Simulation summary

Formula & System & Method & Minimum adsorbate–surface O–Ru distance [Å] & Length of the longest O-C bond within the adsorbed species [Å] & d(C–H) in the adsorbate [Å] & d(O–H) in the adsorbate [Å] \\
\hline
HCOOH* on CO-precovered Ru(0001), 9.8 CO nm⁻² & 1.02 nm² cell & rev-vdW-DF2 & 2.17 & 1.31 & 1.10 & 1.00 \\